## LaAgSe₂ (P2/m)
TASK results
hole mass (harmonic mean over directions): 0.712 m_e

## BaPbSe₂ (P6₃/mmc)
LDA results
hole mass (harmonic mean over directions): 0.520 m_e
shear modulus (Hill average): 24.49 GPa
Young's modulus (Hill average): 63.15 GPa
elastic constant C11: 70.31 GPa
elastic constant C12: 35.80 GPa

## Rb₂HgGeSe₄ (I4̄)
r²SCAN results
hole mass (harmonic mean over directions): 0.775 m_e

## Au₄S₄IBr₃ (P1)
optB88-vdW results
remark: doubtful
hole mass (harmonic mean over directions): 1.804 m_e

## BaAg₂F₈ (I422)
HSE06 results
remark: doubtful
hole mass (harmonic mean over directions): 3.107 m_e

## SrZrP₂O₈ (P3̄m1)
SCAN results
hole mass (harmonic mean over directions): 2.223 m_e

## KTlAu₄Nb₂S₈ (Pm)
r²SCAN results
hole mass (harmonic mean over directions): 0.940 m_e

## Cs₂MoCl₅ (P4/mmm)
HISS results
remark: not the ground state; doubtful
hole mass (harmonic mean over directions): 2.197 m_e

## K₂OsO₂Br₂Cl₂ (Fmmm)
PBEsol results
remark: doubtful
hole mass (harmonic mean over directions): 1.863 m_e

## BaCaPI (R3m)
AK13 results
remark: doubtful
hole mass (harmonic mean over directions): 1.959 m_e

## cesium hydrogen fluoride (R3̄m)
PBEsol results
remark: doubtful
hole mass (harmonic mean over directions): 3.523 m_e

## AgPCO (P21/m)
LDA results
hole mass (harmonic mean over directions): 0.398 m_e
shear modulus (Hill average): 6.75 GPa
Young's modulus (Hill average): 17.67 GPa
Poisson's ratio (Hill average): 0.310

## CsLiOsO₄ (I4̄)
r²SCAN results
remark: doubtful
hole mass (harmonic mean over directions): 8.454 m_e

## CsRb₃Br₃I (Amm2)
PBEsol results
remark: doubtful
hole mass (harmonic mean over directions): 1.617 m_e

## Ba₂SrAl₂MoO₉ (P3̄m1)
r2SCAN+D3(BJ)-ATM results
hole mass (harmonic mean over directions): 1.164 m_e
highest zone-centre vibration of the computed cell: 782.2 cm⁻¹
energy of mixing from Sr3Al2MoO9 and Ba3Al2MoO9 in the P-3m1 structure: 6.631 meV/atom

## GaSiIO6 (P312)
r²SCAN results
hole mass (harmonic mean over directions): 0.880 m_e

## In3GaAlP5 (R3m)
r²SCAN results
hole mass (harmonic mean over directions): 0.234 m_e

## LiTaIrAl (F4̄3m)
MVS results
hole mass (harmonic mean over directions): 0.340 m_e

## Mg3CdO4 (Cmmm)
PBEsol+D3 results
remark: doubtful
hole mass (harmonic mean over directions): 1.024 m_e

## tribarium tungstate (C2/m)
PBEsol results
hole mass (harmonic mean over directions): 1.786 m_e
shear modulus (Hill average): 23.75 GPa
Young's modulus (Hill average): 66.03 GPa
Poisson's ratio (Hill average): 0.390
longitudinal speed of sound in a polycrystal: 4.361 km/s
transverse speed of sound in a polycrystal: 1.850 km/s

## MgAg₂SiS₄ (I4̄2m)
PBEsol results
remark: doubtful
hole mass (harmonic mean over directions): 1.046 m_e

## Sr₂ScBiO₆ (I4/m)
PBEsol results
remark: doubtful
hole mass (harmonic mean over directions): 2.358 m_e

## EuAgTeF (P4/nmm)
HSE06 results
remark: doubtful
hole mass (harmonic mean over directions): 0.930 m_e

## SrPbAlNbO₆ (F4̄3m)
LAK results
remark: doubtful
hole mass (harmonic mean over directions): 1.439 m_e

## In2Al2PSb2As (Pmm2)
PBEsol results
remark: doubtful: the gap is so narrow that the bands may be inverted
hole mass (harmonic mean over directions): 0.082 m_e

## KGaH2 (Cmcm)
PBEsol results
remark: doubtful
hole mass (harmonic mean over directions): 0.291 m_e

## TiMnIrSn (F4̄3m)
r2SCAN+rVV10 results
hole mass (harmonic mean over directions): 0.357 m_e

## Fr2Mn2Br5Cl (Amm2)
r²SCAN results
remark: not the ground state; doubtful
hole mass (harmonic mean over directions): 1.591 m_e

## Cs2SrSn2Se2S2 (C2/m)
TASK results
hole mass (harmonic mean over directions): 1.236 m_e

## GeHfO₃ (R3m)
PBEsol results
hole mass (harmonic mean over directions): 1.400 m_e
shear modulus (Hill average): 48.04 GPa
Young's modulus (Hill average): 128.0 GPa
elastic constant C11: 248.4 GPa
elastic constant C12: 139.6 GPa

## MnPSe (Pmn2₁)
PBEsol results
remark: doubtful: the gap is so narrow that the bands may be inverted
hole mass (harmonic mean over directions): 1.277 m_e

## RbNaAg₂Se₂ (P3̄m1)
LMBJ results
hole mass (harmonic mean over directions): 0.347 m_e